DFT results

r²SCAN+D3(BJ) gives monoclinic ordered W$_{0.75}$Mo$_{0.25}$S$_{1.5}$Te$_{0.5}$ (Pm, #6) (+0.75% (001) biaxial strain) an average volume per atom of 20.2 A^3/atom. DFT (PBEsol) gives orthorhombic Al$_3$As$_2$Sb (Imm2, #44) (ε_[010] = +2%, uniaxial) an average volume per atom of 25.1 A^3/atom. SevenNet-0+D3(BJ) (machine-learned potential) gives CsSnI2Br (Imma) (Imma order) a Voigt–Reuss–Hill shear modulus of 8.01 GPa, an E$_{Hill}$ of 20.97 GPa, an ω$_{max}$(Γ) of the simulation cell of 120.2 1/cm, an energy difference ΔE with respect to the P4/mmm ordered configuration of 0.862 meV atom⁻¹, a Poisson's ratio (Voigt–Reuss–Hill average) of 0.309 and a speed of sound (longitudinal, polycrystalline) of 2.566 km/s. GFN1-xTB (tight binding) predicts that trigonal S$_2$Se$_2$WZr (P3m1, #156) (remark: doubtful: it relaxed to a cell whose proportions differ from the given one's by over 8%) has a minimum optical phonon frequency ω$_{min}$ at the Γ point (imaginary modes negative) of 21.39 1/cm.